Calculations on the second intermediate in the aqueous cleavage of the Ge-O bond of Ge(OH)3-OSiH3 (a cluster model of SiGe's oxide) by HF (no further explicit waters, etchant at 1 mol/L, associative path; at this point: adduct) with B3LYP-D4/C-PCM yield a distance between the central Ge and the leaving O of 2.209 Å, a Ge–F distance to the incoming group of 1.799 Å and an angle between the newly bound group and the leaving group at the reaction center of 178 °.